Nb₃Te (110) (Pm3̄n) on a TiCoSb (110) (F4̄3m) substrate / r²SCAN+rVV10 with HSE06 band edges (remark: this method failed a lab check: a barrier's change between two metals on one substrate) / electron barrier 0.54 eV / hole barrier 0.86 eV
LaSb (100) (Fm3̄m) on an YNbO₄ (010) (C2/c) substrate / r²SCAN+rVV10 with HSE06 band edges (remark: this method failed a lab check: a barrier's change between two metals on one substrate) / electron barrier 0.53 eV / hole barrier 4.66 eV
Lu₃Si₅–Si (111) interface, with segregated Mo / r²SCAN with HSE06 band edges (remark: this method failed its lab check) / electron barrier 0.31 eV / hole barrier 0.81 eV
amorphous Si0.8Ti0.2O1.22N0.52 on 4H-SiC / r²SCAN with hybrid band edges (remark: a learned potential made the glass; this method failed a lab check: barrier for electrons) / electron barrier 0.90 eV